Simulation summary

Calculations on fluorine at the oxygen position (FO) in monoclinic B1 Na1 O8 S2 (P2/c, No. 13) (Wyckoff position 4g (0.16, 0.15, 0.99)) with HSE06 hybrid DFT yield a (+/-) level relative to the valence band maximum of 4.00 eV and a (+/-) level's depth below the conduction band minimum of 4.24 eV.
With r2SCAN with HSE06 band edges, we obtain for O vacancy in TiSnO4 (Cmmm) (site 4j at 0 0.19 0.5) (remark: further charges may be stable; By its imaginary polar vibration the perfect crystal would distort at 0 K, and these numbers are for the undistorted form) a (2+/0) level relative to the valence band maximum of 2.69 eV and a (2+/0) level's depth below the conduction band minimum of 0.71 eV.